- monoclinic HfO2 [P2_1/c], point defect H(i), q = -1, defect density 1×10²⁰ cm⁻³, RTA at 300 K, without phonon-carrier scattering: r2SCAN + T-matrix and Boltzmann transport (remark: this method missed its lab check on dopants that give free carriers; the defect's scattering is probably a little low; the host's anharmonic force constants fit less well than usual) phonon frequency (below which 50% of the heat is carried) 2.2 THz, phonon mean free path (below which 50% of the heat is carried) 39 nm
- cubic GaP, point defect In(Ga), 1e20 neutral defects per cm³ at 300 K, in the relaxation time approximation: PBEsol (partly with r2SCAN force constants) + T-matrix and Boltzmann transport (remark: the same calculation in r2SCAN missed its lab check) phonon frequency (below which 50% of the heat is carried) 1.6 THz, phonon mean free path (below which 50% of the heat is carried) 550 nm
- diamond (C), point defect B(i), charge state q = 0, spin S = 1/2, defect density 1×10²⁰ cm⁻³, relaxation time approximation at 300 K: HSE06 (partly with r2SCAN force constants) + T-matrix and Boltzmann transport (remark: the same calculation in r2SCAN missed its lab check; leaves out scattering by the defect's spin or reorientation; from a small supercell, whose images affect the defect strongly) phonon frequency (below which 50% of the heat is carried) 4.9 THz, phonon mean free path (below which 50% of the heat is carried) 2400 nm
- 4H-SiC, point defect Al(C), 4H stacking, hexagonal C position, Q = +1, 2 unpaired electrons per defect, N_def = 1·10²⁰ cm⁻³, RTA solution at 300 K without free-carrier scattering: HSE06 (partly with r2SCAN force constants) + T-matrix and Boltzmann transport (remark: the same calculation in r2SCAN missed its lab check on dopants that give free carriers; the defect's scattering is probably a little low; leaves out scattering by the defect's spin or reorientation; from a small supercell, whose images affect the defect strongly) phonon frequency (below which 50% of the heat is carried) 2.4 THz, phonon mean free path (below which 50% of the heat is carried) 1900 nm